Calculated properties

With r²SCAN+rVV10 shifted to the HSE06 gap, we obtain for Be2 Cl3 I1 (space group Cm) a direct absorption onset at α = 1 μm⁻¹ of 6.64 eV, a calculated absorption onset relative to the band gap of 0.14 eV, a direct absorption onset at α = 10 μm⁻¹ of 6.95 eV, a direct absorption coefficient at 589 nm of 0.00 per μm and a photovoltaic efficiency limit of a 0.5 μm film from direct optical transitions of 0.0 %.
Calculations on Cd1 Mg1 Te2 (space group P4̄m2) with r²SCAN+rVV10 yield a first-order pressure coefficient of the electronic gap of 89.0 meV/GPa, a calculated band gap volume deformation potential of -3.60 eV, a calculated volume deformation potential of the minimum direct band gap of -3.60 eV and a bulk modulus (K) of 40.5 GPa.